{"compound": "Fe₃(PO₄)₂F₂", "space_group": "C2", "method": "r²SCAN+U", "net spin moment [Bohr magnetons per atom]": 0.00}
{"compound": "Hf", "space_group": "P6/mmm", "method": "DFT-r2SCAN", "shear modulus [GPa]": 69, "Young modulus [GPa]": 171, "expt.": "Hf (hcp, P63/mmc): shear modulus 56 GPa, Young's modulus 138 GPa"}
{"compound": "ordered Mg₀.₅Hg₀.₅Te", "space_group": "I-42d", "method": "a learned potential, quasi-harmonic to first order, on a structure that the potential relaxed and DFT didn't", "mean linear thermal expansivity at 300 K calculated with a machine-learned force field (MLFF) [ppm/K]": 4.7, "MLIP-predicted mean CLTE, 300 K to 1000 K [ppm/K]": 5.1, "average Grüneisen parameter at 300 K from a machine-learning potential": 0.52, "constant-volume temperature derivative of pressure at 300 K from a machine-learned force field [MPa/K]": 0.62, "αa(300 K) from a machine-learned interatomic potential [ppm/K]": 5.7, "linear thermal expansion coefficient along the b axis at 300 K from a machine-learned potential [ppm/K]": 5.7}
{"compound": "Lu₂HgF₆", "space_group": "Fm-3m", "method": "DFT-r2SCAN", "signed distance to the hull of all other phases (positive above) [meV/atom]": 158}